Computed values

rVV10 predicts that C24H16 (space group P21) has an effective mass of electrons of 3.57 mₑ.

SevenNet-0 (machine-learned potential) gives Ba3SnO4 (space group Pmm2) (remark: doubtful: it relaxed to a cell whose proportions differ from the given one's by over 8%) a frequency of the lowest Γ-point optical mode (negative values denote imaginary frequencies) of 38.98 cm-1.